Simulation summary

ordered Ta<sub>0.5</sub>Nb<sub>0.5</sub>C (space group P-6, No. 174), lattice parameters set to TaNbN<sub>2</sub> values | DFT-PBEsol | electronic density of states near the Fermi level (within about 0.4 eV): 0.579 states/eV per atom